Simulation summary

compound, space group, case, theory, result
MoWS6, P4/n, -, HSE06, theoretical minimum direct band gap 1.887 eV
Al2WV3C2, "P3m1, trigonal", -, PET-OMat-S (machine-learned potential), lowest optical-branch frequency at the BZ center (negative for an imaginary mode) 84.54 1/cm
Hf4CN, "Cmmm, orthorhombic", -, AM05, DOS within ~0.2 eV of E_F 0.483 states/eV per atom
GaY3N, "Pm-3m, cubic", +0.8% uniaxial strain along [001], r2SCAN, density 5.448 g/cm3; average distance from each atom to its closest neighbor 2.565 angstrom; min. Ga–1NN distance 3.345 angstrom; longest Ga bond length in the first coordination shell 3.360 angstrom; average transverse strain -0.133 %
ordered Ti0.2Hf0.8, "R-3m, rhombohedral", -, TASK, DOS within ~0.2 eV of E_F 0.907 states/eV per atom; near-E_F spin polarization -16.50 %; largest single-site spin moment (m_max) 1.555 μB
ordered Cd0.5Zn0.5Te, "P3m1, trigonal", -, PBEsol, mean atomic volume 31.0 Å³ per atom
LiNa2SbSe4, "I-4, tetragonal", on the lattice of Na2LiPSe4, r2SCAN, average distance from each atom to its closest neighbor 2.613 angstrom; average Sb-site bond length (4 nearest neighbors) 2.473 angstrom
ordered Ga0.25Al0.75P, "P3m1, trigonal", on the lattice of GaAl3As4, r2SCAN, "lowest optical-branch frequency at the BZ center (negative for an imaginary mode) 79.57 1/cm; orientationally averaged electronic relative permittivity ε_r,∞ 8.122; n_∞ (orientational average) 2.850"
tetragonal WO3, P4/ncc, "+3% uniaxial strain along [110], other dimensions held", r2SCAN, average distance from each atom to its closest neighbor 1.822 angstrom; min. O–1NN distance 1.740 angstrom; longest O bond length in the first coordination shell 1.930 angstrom
InPdCuY, "F-43m, cubic", on the lattice of YPtPdIn, HSE06, DOS within ~0.2 eV of E_F 0.484 states/eV per atom; average v_F 6.600 10⁵ m/s
Ra2Rb2SO2, "C2/m, monoclinic", -, PBEsol, bulk modulus B_0 25 GPa
HgIn2PbBr4, C2/m, -, BEEF-vdW, theoretical band-gap energy 2.03 eV